DFT results

| Crystal | Symmetry | Method | Result |
|---|---|---|---|
| BaPdAu$_2$ intermetallic | R$\bar{3}$m, No. 166 | r2SCAN | formation energy from the elements -0.6 eV per atom |
| Ti8In2Sb | C2/m | r2SCAN | minimum Ti–Ti interatomic distance 2.81 Å; first-neighbor distance r(Ti–Sb) 2.85 Å; first-neighbor distance r(Ti–In) 2.88 Å |